Computed values

compound	case	functional	remark	result
H at an interstitial site in amorphous Ga-Zn oxide (Ga:Zn = 1:1 at. ratio)	structure 3, 162 atoms per cell, EF = EC, μ = ½E(H2)	DFT-r2SCAN	a learned potential made the glass; not checked against measurements; includes a lasting rearrangement of the glass	formation energy at the energetically preferred site for a hydroxyl beside a pair of trapped electrons, net charge -1 0.07 eV
interstitial H in amorphous In-Ga-Zn oxide (In:Ga:Zn = 1:3:6)	mean over samples, Fermi level at the conduction band minimum, against ½H2	DD-PBE0	a learned potential made the glass; not checked against measurements	min. E_f over sites (charge state +1) -0.34 eV; formation energy of the charge -1 defect at its most stable site, with only hydrides counted in the -1 state -0.23 eV